compound & space group & theory & result \\
\hline
BiPtTe & No. 156 & r²SCAN+rVV10 & maximum plasma frequency over all directions 6.40 eV \\
NaSr2Ni3N3 & No. 47 & r²SCAN+rVV10 & maximum plasma frequency over all directions 8.13 eV; ħω_p,max − ħω_p,min 7.12 eV \\
Y2Tl2C & No. 164 & r²SCAN+rVV10 & maximum plasma frequency over all directions 4.91 eV; ħω_p,max − ħω_p,min 3.10 eV \\
Ca2PtZnGe2 & No. 187 & r²SCAN+rVV10 & maximum plasma frequency over all directions 5.10 eV; ħω_p,max − ħω_p,min 2.72 eV \\
Th2Pd2Se & I4/mmm & r²SCAN+rVV10 & maximum plasma frequency over all directions 4.49 eV; ħω_p,max − ħω_p,min 3.59 eV \\
SbTe2 & No. 164 & r²SCAN+rVV10 & maximum plasma frequency over all directions 5.11 eV; mean in-plane plasma energy ħω_p 4.98 eV \\
Sc2NbCrC3 & No. 63 & r²SCAN+rVV10 & maximum plasma frequency over all directions 2.93 eV; ħω_p,max − ħω_p,min 0.65 eV \\
YMgTl & No. 189 & r²SCAN+rVV10 & maximum plasma frequency over all directions 1.95 eV; ħω_p,max − ħω_p,min 0.84 eV \\